Computed values

Q: What does r2SCAN with HSE06 band edges give for vanadium replacing Sn in orthorhombic calcium stannate (in the growth that favours it most)?
A: The midgap formation energy is -0.08 eV.

Task: estimate the r2SCAN with HSE06 band edges result for Rb on Na's site in Rb2NaAl6F21 (C2) (in the growth that favours it most) (remark: By its imaginary polar vibration the perfect crystal would distort at 0 K, and these numbers are for the undistorted form).
Answer: midgap formation energy 0.72 eV

Task: estimate the r2SCAN with HSE06 band edges result for an Al antisite on the In site (AlIn) in ordered In$_{0.125}$Al$_{0.875}$N (Cm) (in equilibrium with the phases into which the crystal would decompose) (remark: Its formation energy is below zero at every Fermi level, so either the crystal takes up this defect in bulk, or a competing phase that would limit it isn't listed).
Answer: midgap formation energy -0.76 eV

Q: What does r2SCAN with HSE06 band edges give for antisite Li on the Rb sublattice in Rb2Li2SiO4 (P-1, No. 2) (site 2i at 0.29 0.73 0.02, in the growth that favours it most)?
A: The midgap formation energy is 0.83 eV.

Q: What does r2SCAN with HSE06 band edges give for Si replacing Al (SiAl) in CaFe2O4-type magnesium aluminate (site 4c at 0.09 0.25 0.9, in the growth that favours it most)?
A: The midgap formation energy is 0.39 eV.

Q: What does r2SCAN with HSE06 band edges give for Si replacing vanadium (Si$_\text{V}$) in V$_{3}$LaO$_{9}$ (P2$_{1}$/m) (site 2e at 0.74 0.25 0.35, in the growth that favours it most)?
A: The midgap formation energy is 1.86 eV.

Task: estimate the r2SCAN with HSE06 band edges result for a native O interstitial (O$_\text{i}$) in neodymium hydroxysulfate (P2$_{1}$/c) (in the growth that favours it most).
Answer: midgap formation energy 2.66 eV

Task: estimate the r2SCAN with HSE06 band edges result for interstitial Zn in MgZn3O4 (Cm) (in the growth that favours it most) (remark: further charges may be stable).
Answer: midgap formation energy 1.05 eV

Task: estimate the r2SCAN with HSE06 band edges result for Mo replacing vanadium (Mo$_\text{V}$) in calcium pyrovanadate (C2/m) (in the growth that favours it most).
Answer: midgap formation energy -0.48 eV

Q: What does r2SCAN with HSE06 band edges give for a native Lu interstitial (Lu$_\text{i}$) in ScLu$_{3}$O$_{6}$ (R-3) (in the growth that favours it most)?
A: The midgap formation energy is 0.18 eV.

Task: estimate the r2SCAN with HSE06 band edges result for Cl replacing O (ClO) in barium germanate (P2$_{1}$2$_{1}$2$_{1}$) (site 4a at 0.24 0.62 0.68, in the growth that favours it most).
Answer: midgap formation energy 1.07 eV

Q: What does r2SCAN+rVV10 with HSE06 band edges give for V on Ge's site in Hg2GeO4 (Fddd) (in equilibrium with the phases into which the crystal would decompose)?
A: The midgap formation energy is -0.72 eV.

Q: What does r2SCAN+rVV10 with HSE06 band edges give for Mn replacing Al (MnAl) in ordered AlSb$_{0.5}$As$_{0.5}$ (P-4m2) (in the growth that favours it most)?
A: The midgap formation energy is 0.90 eV.

Q: What does r2SCAN with HSE06 band edges give for Al on Ti's site in Pb5ZrTi4O15 (Cmm2) (site 4e at 0 0.1 0.45, in the growth that favours it most)?
A: The midgap formation energy is 0.20 eV.

Q: What does r2SCAN with HSE06 band edges give for Pr replacing Pb in PbAs2O6 (P-31m, No. 162) (in the growth that favours it most)?
A: The midgap formation energy is 0.80 eV.

Task: estimate the r2SCAN with HSE06 band edges result for La replacing Ba (LaBa) in BaSi$_{2}$O$_{2}$N$_{2}$ (Pbcn) (in the growth that favours it most) (remark: further charges may be stable).
Answer: midgap formation energy -0.30 eV